Computed values

a 6-atom Zn cluster on TiN(111), with a full layer of NH in the places of the next N (lowest flat-lying form) was studied in r2SCAN+rVV10 (remark: an idealized termination), where its shortest Zn-Zn distance in the cluster equals 2.55 angstrom, its shortest interatomic distance to H in the surface equals 2.38 angstrom, its Q_Bader of the cluster equals 0.02 e, its net spin magnetization of the cluster by Hirshfeld partitioning equals 0.0 μ_B and its metal–support adhesion energy of the whole cluster, with the free cluster held in its adsorbed shape (positive if bound) equals 1.50 eV.

supported Zn_6 cluster on bare β-phase Si3N4(0001) (lowest heaped or upright form) was studied in r2SCAN+rVV10 (remark: the surface is metastable, as it has a lower form), where its shortest Zn-Zn distance in the cluster equals 2.39 angstrom, its shortest interatomic distance to N in the surface equals 1.90 angstrom, its Q_Bader of the cluster equals 2.14 e, its net spin magnetization of the cluster by Hirshfeld partitioning equals 0.0 μ_B and its metal–support adhesion energy of the whole cluster, with the free cluster held in its adsorbed shape (positive if bound) equals 10.09 eV.